Simulation summary

Q: What does r²SCAN give for Na2MoO3(SeO3) (P213)?
A: The phonon cut-off frequency ν_max is 926 cm-1, the frequency of the highest longitudinal optical (LO) mode at the Γ point is 925 cm-1, the average phonon frequency ⟨ω⟩ is 352 cm-1, the first-moment Debye temperature is 675 K, the largest phonon DOS gap is 159 cm-1 and the zero-point vibrational energy (ZPVE) is 65.4 meV/atom.

Task: estimate the r²SCAN result for BaLaMnN4 (P21/m).
Answer: ε_inf 5.78, ionic contribution to the dielectric constant 14.6, index of refraction (n) 2.41, Δn 0.207, electronic zero-frequency reflectivity R(0) 0.170 and α_e 17.3 Å³ per formula unit